Benchmark for W2Ga5 (P4/mbm)

### Lattice constant c
| source | value | notes |
|---|---|---|
| PBEsol | 2.702 Å | calculated |
| experiment | 2.674 Å | Hg5Mn2 type, tetragonal, synthesised at 77 kbar |

### Lattice constant a
| source | value | notes |
|---|---|---|
| PBEsol | 9.078 Å | calculated |
| experiment | 8.948 Å | Hg5Mn2 type, tetragonal, synthesised at 77 kbar |